DFT results

Task: estimate the optB88-vdW//rev-vdW-DF2 result for a (213)-oriented surface of NbAl₃ (niobium trialuminide) [I4/mmm] (outer planes as cut: Nb/Al/Al/Al at depths of 0.0/0.4/0.7/1.1 Å, axes: 3.8 × 3.8 × 8.6 Å) (remark: not checked against measurements).
Answer: surface formation energy (at mid-range chemical potentials) 2.45 J/m^2

Q: What does r2SCAN give for W substituting for Al at the Σ5 (310)[001] symmetric tilt grain boundary in CsCl-type RuAl (substituting for Al 0.9 Å from the boundary plane, one solute atom per 0.84 nm²) (remark: not checked against measurements)?
A: The bulk-to-segregation-site energy difference for the solute, substitutional in bulk RuAl as reference (negative = exothermic segregation) is 1.05 eV.